First-principles data

HSE06 predicts that scheelite-type strontium molybdate (space group I4$_{1}$/a) has a calculated E$_{gap}$ of 5.24 eV.